DFT results

TiGeCl6 (space group R3) was studied in r2SCAN+rVV10, where its ΔEf equals -1.5 eV/atom. BaPdP2O7 (space group Pnma) was studied in the Bethe-Salpeter equation (on r2SCAN's bands), where its Bethe-Salpeter binding energy Eb of the first singlet exciton equals 1.536 eV, its offset above S1 of the lowest singlet exciton that is not optically dark equals 1273 meV and its ΔEST equals 635.9 meV. Within r2SCAN, GaSc4Ge3O4 (space group P-4m2) is found to have a net spin moment of 0.0 Bohr magnetons per atom. Within HSE06, MgTiN2 (space group I41/amd) is found to have a highest Γ-point phonon frequency without LO–TO splitting (HSE06) of 613 cm^-1. Within r2SCAN, Co3Mn (space group P6_3/mmc) is found to have a ΔEf of 0.1 eV/atom. LiGaO2 (space group Pmc21) was studied in r2SCAN, where its electron effective mass m* equals 0.39 m₀. Within r2SCAN, Cu2ThSi2 (space group I4/mmm) is found to have a theoretical Eg of 0.0 eV. Within r2SCAN+rVV10, Hg2Er5Te2 (space group Cmce) is found to have a crystal density of 10.37 g cm⁻³, a signed distance to the hull of all other phases (positive above) of -9 meV per atom and a DOS at EF of 0.43 per eV per atom.